[DFT (r2SCAN)] La2Pd3Zn4Sn (P-4m2): ρ × λ (worst axis) = 42.1 ×10⁻¹⁶ Ω m²
[DFT (r2SCAN)] orthorhombic Ag3MgY4 (Pmmm, no. 47): ρ × λ (worst axis) = 24.6 ×10⁻¹⁶ Ω m²
[DFT (r2SCAN)] orthorhombic Ag2AuLa2 (Amm2, no. 38): ρ × λ (worst axis) = 17.6 ×10⁻¹⁶ Ω m²
[DFT (r2SCAN)] orthorhombic Mg2PdZr (Cmcm, no. 63): ρ × λ (worst axis) = 23.2 ×10⁻¹⁶ Ω m²
[DFT (r2SCAN)] tetragonal ordered BaIn2Sn1.5Ge0.5 (P-4m2, no. 115): ρ × λ (worst axis) = 129 ×10⁻¹⁶ Ω m²
[DFT (r2SCAN)] monoclinic Co5Cr2Ni4 (C2/m, no. 12): ρ × λ (worst axis) = 19.5 ×10⁻¹⁶ Ω m², transport spin polarization = 31 %
[DFT (r2SCAN)] tetragonal AgAl4Au3Ca2 (P-4m2, no. 115): ρ × λ (worst axis) = 36.8 ×10⁻¹⁶ Ω m²
[DFT (r2SCAN)] tetragonal Cd2SnTh (P4/mmm, no. 123): ρ × λ (worst axis) = 16.7 ×10⁻¹⁶ Ω m²
[DFT (r2SCAN)] tetragonal Hf2RhSi2 (P4/mbm, no. 127): ρ × λ (worst axis) = 48.6 ×10⁻¹⁶ Ω m²
[DFT (r2SCAN)] orthorhombic C4CrSc3 (Immm, no. 71): ρ × λ (worst axis) = 136 ×10⁻¹⁶ Ω m²
[r²SCAN+rVV10] Cs2OsP2 (Ibam): ρ × λ (worst axis) = 293 ×10⁻¹⁶ Ω m²
[DFT (r2SCAN)] orthorhombic Au2Ge4Pt2Sr3 (Immm, no. 71): ρ × λ (worst axis) = 69.8 ×10⁻¹⁶ Ω m²